ordered Ta0.5Nb0.5WS4, neutral antisite Ta on the W sublattice in a sheet, supercell of 36 atoms / GGA-PBE / N(E) within ~0.4 eV of EF 0.442 states/eV per atom
SnSi2Ge3 (P3m1) / PET-OMAD-S (machine-learned potential) / formation energy from the elements 0.1 eV per atom
ordered Sn0.5Si0.5O2 (C2221, no. 20) / SevenNet-0 (machine-learned potential) / modulus of rigidity (Hill average) 17.30 GPa / aggregate Young's modulus Y (VRH) 30.28 GPa
polar orthorhombic HfO2 (0 1 0) surface (Pca21, no. 29), 5.0 Å thick film / LDA / theoretical band gap 3.3 eV; vs experiment: HfO2 (phase not stated): band gap = 6.0 eV (gate oxide)
ordered InSe0.75S0.25 (Cm, no. 8) / PBE+D3 / harmonic mean of the directional hole effective masses 0.156 m₀
Bi2Te2Se (R-3m, no. 166), two-dimensional crystal, 2-layer / PBE+D3(BJ) / valence band maximum below the vacuum level 5.1 eV
L10 NiFe (1 1 0) surface (P4/mmm, no. 123), 7.1 Å thick film / LDA (remark: doubtful) / spin polarization ratio near the Fermi energy -64.48 %
ordered W0.5Mo0.5Te2 (Pm, no. 6), two-dimensional crystal, 1L / PBE+D3(BJ) / theoretical band gap 0.0 eV